When orthorhombic ReMoTa4N4 (space group Cmmm) is calculated with DFT (r2SCAN), the elastic shear modulus is 208 GPa and the Young's modulus (Y) is 519 GPa.